Simulation summary

Crystal; Space group; System; Theory; Remark; Result
Cu₃Ba₄O₆Se; Im3̄m; neutral antisite Se on the Cu sublattice (SeCu), 28-atom supercell, referenced to the pure elements; LDA; -; formation energy 0.84 eV
niobium tetratelluride; C2/c; Lu dopant on a Nb site (LuNb), substitution level 1/6; PBEsol; -; "lattice constant a 9.198 Å; lattice constant b 9.219 Å; lattice constant c 6.856 Å; mean distance from the doped site to its 8 nearest neighbours 2.994 Å; change in volume per atom 1.480 %"
PdPtSi₂(010) surface; P2₁/m; t_film = 3.6 Å; r2SCAN+rVV10; -; density of states within about 0.2 eV of the Fermi level 0.615 states/eV per atom
MnCaF₆(010) surface; C2/m; t_film = 8.6 Å; vdW-DF-cx; -; magnetic moment 0.38 μB per atom
Hf₄C₂SiGe; P6̄m2; neutral vacancy on the Hf sublattice (VHf) (site 2 of 2), 32-atom supercell, referenced to the pure elements; HSE06; doubtful: it includes the strain energy of another functional's geometry; formation energy 4.69 eV
AuNb; Cmme; -; HSEsol+SOC; -; "density of states within about 0.2 eV of the Fermi level 0.583 states/eV per atom; mean Fermi velocity 5.475 10⁵ m/s"
Hf₃Ba₂O₈; C2/m; -; PBEsol; -; bulk modulus 114 GPa
PtTa(110) surface; P4/nmm; t_film = 14.2 Å; HSE12s; doubtful; density of states within about 0.2 eV of the Fermi level 0.538 states/eV per atom
γ-CuTi-type AgTi; -; Na dopant on a Ti site (NaTi), substitution level 1/16; HSE06; -; substitution energy 2.83 eV
SrScAs; P4/nmm; neutral Sc-on-As antisite, 48-atom cell, from the pure elements; HSE06; doubtful: it includes the strain energy of another functional's geometry; formation energy 5.21 eV
Zr₂PS₂; R3̄m; ultrathin sheet, number of layers: 1; LDA; -; cleavage energy 0.30 J/m²
Sn₄IrRuCa₂; Amm2; Fe dopant on an Ir site (FeIr), substitution level 1/4; SevenNet-0 (machine-learned potential); doubtful: it relaxed to a cell whose proportions differ from the given one's by over 8%; substitution energy 1.38 eV
DySBr; Pmmn; sheet, 2 layers; r2SCAN+D3(BJ); -; electron affinity 6.00 eV
GeBiTe₃; P3̄1m; -; rSCAN; -; "computed widest gap near the Fermi level 0.667 eV; computed gap between filled and empty levels 0.667 eV"
Ir₅Ta; Cmmm; neutral antisite Ir on the Ta sublattice (IrTa), 36-atom supercell, Ta-rich conditions; N12; doubtful: it includes the strain energy of another functional's geometry; formation energy 3.49 eV
SnGaBaH; P3m1; -; HSE06; -; "computed widest gap near the Fermi level 0.823 eV; computed gap between filled and empty levels 0.823 eV"
MgSc5Ir4; P4/mmm; -; PBEsol; -; computed band gap 0.00 eV
Ni₂Ir(001) surface; I4/mmm; t_film = 15.4 Å; r²SCAN; -; work function 4.83 eV
ZnMn₃F₈; C222; neutral vacancy on the F sublattice (VF) (site 2 of 3), 36-site supercell; CAM-B3LYP; "not the ground state; doubtful"; computed widest gap near the Fermi level 4.098 eV
AuK₄Br₂Cl; P2/m; -; LDA; -; bulk modulus 21 GPa
Al₂W₃Ti₃; R32; -; PBEsol; -; lowest optical phonon at the zone centre (negative if imaginary) 70.32 cm⁻¹
GaZnFe₄(110) surface; C2/m; t_film = 14.0 Å; r²SCAN; doubtful: the result may have an error that comes from the set-up or the analysis; largest spin moment on one atom 2.944 μB
IrPtTe6; R-3; (11-20) surface, 13.1 Å film; PBEsol; -; density of states within about 0.2 eV of the Fermi level 0.498 states/eV per atom
ZnHgSeTe; Pm; neutral vacancy on the Te sublattice (VTe) (next to 2 Hg and 2 Zn), 24-atom supercell, referenced to the pure elements; r²SCAN; -; formation energy 1.74 eV